{"compound": "cesium manganese fluoride CsMn₂F₆", "space_group": "I4̄m2, #119", "method": "r2SCAN+U", "formation energy [eV per atom]": -2.88}
{"compound": "CNSeCl", "space_group": "Pnma", "method": "PBE+D3", "formation energy [eV per atom]": 0.32}
{"compound": "BaCr2P2", "space_group": "I4/mmm", "method": "r2SCAN+rVV10", "formation energy [eV per atom]": -0.84}
{"compound": "elpasolite Rb₂KInF₆", "method": "r²SCAN", "formation energy [eV per atom]": -2.98}
{"compound": "Be₇Se₄S₃", "space_group": "R3, #146", "method": "HSEsol", "formation energy [eV per atom]": -1.06}
{"compound": "zirconium iridium platinum hydride ZrIrPtH₇", "space_group": "C2/m, #12", "method": "r²SCAN", "formation energy [eV per atom]": -0.24}
{"compound": "LiTaIrIn", "space_group": "F-43m", "method": "r²SCAN", "formation energy [eV per atom]": -0.50}
{"compound": "strontium lutetium gallium oxide Sr₂LuGaO₅", "space_group": "Ima2, #46", "method": "GGA-PBEsol", "formation energy [eV per atom]": -2.83}